rev-vdW-DF2 predicts that the band of the torsion of OH bonded to Si (one mode per cell) at the reacting site after the step O-SiMe3* + SiH(NMe2)3 → O-SiH(NMe2)2* + SiMe3(NMe2) (earlier: SiMe3(NMe2) binds at O-H and loses NMe2 as HNMe2) on Q³ α-cristobalite SiO2(101) surface (4.9 SiOH nm⁻²) (1.6 nm² per periodic cell) (remark: not checked against measurements; the product may have lower forms) has an infrared intensity (per cell, field normal to the surface) of 20 km/mol.